Computed values

## SnGa2In9 (Pmmm, #47)
r²SCAN+SOC results
N(E) within ~0.4 eV of EF: 0.431 states/eV per atom

## Fe2CaBaO6 (P4/mmm, #123)
LDA+U results
N(E) within ~0.4 eV of EF: 0.353 states/eV per atom
DOS spin polarization near EF: 20.35 %
largest on-site spin moment: 3.848 μ_B

## Ru2ZrBa3O9 (P63/mmc, #194), P_O center (next to 2 Ru), on 1 of 18 sublattice sites
GGA-PBEsol results
N(E) within ~0.4 eV of EF: 0.421 states/eV per atom

## GaZr3N (Cmcm, #63), C_N center, on 1 of 6 sublattice sites
GGA-PBEsol results
N(E) within ~0.4 eV of EF: 0.620 states/eV per atom

## Ni2PdWGe2 (P4mm, #99)
optB86b-vdW results
N(E) within ~0.4 eV of EF: 0.714 states/eV per atom

## HgAg3 (Pm-3m, #221), Sn_Hg center, on 1 of 8 sublattice sites
HSE06 hybrid DFT results
N(E) within ~0.4 eV of EF: 0.220 states/eV per atom

## AlAgY (P3m1, #156)
HSE06 hybrid DFT results
N(E) within ~0.4 eV of EF: 0.389 states/eV per atom

## ScLaC (Pmmn, #59), N_i[0] center, 36 atoms per supercell
r²SCAN+SOC results
N(E) within ~0.4 eV of EF: 0.710 states/eV per atom